DFT results

1. Cd2Rh3Sb (P-3m1): r2SCAN+D3(BJ)-ATM+SOC theoretical VBM–CBM gap 0.00 eV
2. Zn2Hg2CdS5 (R3m): HSE06 hybrid DFT theoretical VBM–CBM gap 1.28 eV
3. SnCaSr2Se4 (P2/m): HISS theoretical VBM–CBM gap 2.56 eV
4. rhombohedral Al4C3, (10-10)-plane biaxial strain: -2%: HSE06 hybrid DFT theoretical VBM–CBM gap 1.95 eV [expt.: unstrained Al4C3 (R-3m): band gap 3.0 eV (approximate value)]
5. Al2Ag2MgBa (P-3m1): HSE06 hybrid DFT theoretical VBM–CBM gap 0.00 eV
6. ZnMgTe2 (Pmc21), (100)-plane biaxial strain: -2.4%: HSE06 hybrid DFT theoretical VBM–CBM gap 2.48 eV
7. Sn2K2Se5S (P1): evGW@r2SCAN theoretical VBM–CBM gap 2.74 eV
8. Ga5Al3N7Sb (P3m1): HSE06 hybrid DFT theoretical VBM–CBM gap 0.00 eV
9. Ga2In2As3Sb (P3m1): r2SCAN50 (remark: doubtful) theoretical VBM–CBM gap 1.54 eV
10. AuPtPd2 (P4/mmm): DFT (PBEsol) theoretical VBM–CBM gap 0.00 eV
11. Cu2CdSnTe4 (I-42m): evGW@r2SCAN theoretical VBM–CBM gap 0.29 eV
12. Mn2As3P5 (P1): HISS theoretical VBM–CBM gap 1.71 eV
13. Pt5Mn (Cmmm), (010)-plane biaxial strain: +2%: r2SCAN+rVV10 theoretical VBM–CBM gap 0.00 eV
14. TlTeS (Cmcm), at 4.5 GPa: r2SCAN meta-GGA theoretical VBM–CBM gap 0.00 eV
15. Cd3BeSe4 (I-42m): DD-r2SCANH theoretical VBM–CBM gap 2.43 eV
16. GaInTe2 (R3m): HSE06+D3(BJ) theoretical VBM–CBM gap 0.73 eV